DFT results

RPBE + transition-state theory with a kT/h prefactor gives near-interface C dangling bond (C_3 back-bonds) at SiO2/diamond(111) (0.7 Å into the diamond from interface 1, total charge 0, reaction: C• + H2 → C-H + H) (remark: one path at one site in one model; not checked against measurements) a log10(kf/s⁻¹) with zero-point energy correction at 125 °C of 6.2, a log10(kf/s⁻¹) with zero-point energy correction at 400 °C of 9.2, a zero-point-corrected log10 of the reverse reaction rate in s⁻¹ at 125 °C of 8.6 and a zero-point-corrected log10 of the reverse reaction rate in s⁻¹ at 400 °C of 10.6. PBEsol on HSE06 geometries gives Mn on Al's site in wurtzite AlN (P63mc) (charge +1, spin 3/2, about Cs symmetry, nucleus: Mn with 4 N at 1.87 to 1.90 Å, part of the defect and with the most spin) (remark: transition-metal guests' couplings missed their lab check; the orbital term is left out, and may be large) an isotropic part of the manganese-55 hyperfine interaction of -87.6 MHz and a ⁵⁵Mn anisotropic hyperfine coupling b (A∥ = a + 2b) of -25.7 MHz. r²SCAN gives O at an interstitial site in amorphous In-Ga-Zn oxide (In:Ga:Zn = 1:2:1 at. ratio) (at a site where it rests at charge 0 as a peroxide ion, with O bonded to Ga at 1.93 Å, Zn at 1.99 Å, and O bonded to Ga at 1.84 Å) (remark: a learned potential made the glass; not checked against measurements, and a related check on crystals missed; one site in one model) a (2−/0) defect level above the top of the valence band of 0.70 eV. r2SCAN on HSE06 geometries predicts that Mg on C's site next to O on C's site in C (Fd-3m) (charge 0, spin 1, about Cs symmetry, nucleus: Mg with 1 O at 1.73 Å and 10 C at 1.83 to 2.59 Å, part of the defect, 2.43 Å from the atom with the most spin) (remark: the ground state is unsure) has a ²⁵Mg quadrupolar coupling constant CQ of 29.8 MHz and a Voronoi spin population of the atom of 0.066 electrons. TASK predicts that In on P's site near the interface of Al2O3 on In-terminated InP(001) (4.7 Å into the InP from interface 2, the lower cation-terminated (001) face of InP against Al2O3, at a site bonded to 4 In) (remark: one site in one model; the same calculation in HSE06 missed its lab check) has an effective correlation energy U (negative for negative-U behavior), charge state +1 of 0.20 eV, an effective correlation energy U (negative for negative-U behavior), charge state 0 of 0.49 eV and an effective correlation energy U (negative for negative-U behavior), charge state -1 of 0.49 eV. rev-vdW-DF2 gives the band of the O-H stretch of weakly hydrogen-bonded OH bonded to Si (the higher in wavenumber of 2 such; one mode per cell) at the reacting site after the step O-SiMe3* + ZnEt2 → O-ZnEt* + SiMe3Et (earlier: SiMe3(NMe2) binds at O-H and loses NMe2 as HNMe2) on α-cristobalite SiO2(101) with 4.9 single silanols per nm² (1.6 nm² cell) (remark: the product may have lower forms) a ⟨d⟩ of the stretching bonds of 0.974 Å. r2SCAN+rVV10 gives the reaction W-O + H2S → W-SH + H-O of one molecule with one W-O bond in amorphous-phase WO3 (initial state with the molecule next to one 1.94 Å bond chosen for a low-lying TS, where the attacked W has 5 O neighbors and the leaving O has 2 W, at 105° to that bond) (remark: a learned potential made the glass; other bonds change too; its cells are open ones, with large voids) a Bader atomic charge Q of the attacked tungsten centre of 2.99 e, an atoms-in-molecules (AIM) net charge of the leaving oxygen of -1.06 e, a Bader charge q of the S from the incoming molecule of 0.02 e and a QTAIM charge of the transferred H atom of 0.04 e. rev-vdW-DF2 predicts that the reaction H2O2* → 2 OH* on Rh(111) precovered with 2.5 Me-amd per nm² (1.57 nm² cell, Me-amd: N,N'-dimethylacetamidinate) (remark: this method missed its lab check on clean surfaces' barriers) has a transition-state energy relative to the adsorbed reactant of 0.05 eV and a transition-state energy relative to the separately adsorbed products of 2.76 eV.